Crystal & Symmetry & System & Theory & Result \\
\hline
orthorhombic LaYRu₂Co₂B₄ & C222 & ε = +1.5% along [100], all other strain components zero & r2SCAN meta-GGA & wavenumber of the lowest-lying optical phonon at the Brillouin zone centre (negative if imaginary) 106.5 cm-1 \\
trigonal GaAl₂PSb₂ & P3m1 & - & PET-OMAD-S (machine-learned potential) & stiffness matrix element C44 25.91 GPa; Poisson's ratio from the Hill-averaged bulk and shear moduli 0.281; Vickers hardness (empirical model) 4.324 GPa; polycrystalline longitudinal sound velocity 4.713 km s⁻¹; isotropic aggregate VS 2.599 km s⁻¹; Debye temperature from elastic constants 291.1 K \\
tetragonal BaAg₂P₂ & I4/mmm & same cell size and shape as BaCu₂P₂ & PET-OMAD-S (machine-learned potential) & wavenumber of the lowest-lying optical phonon at the Brillouin zone centre (negative if imaginary) 97.23 cm-1 \\
tetragonal Ca₄La₂AlInO₂ & I4/mmm & - & r2SCAN meta-GGA & density of states N(E) averaged over approximately EF ± 0.4 eV 0.246 states/eV per atom; frequency of the highest optical mode at Γ in the computed cell 323.1 cm-1 \\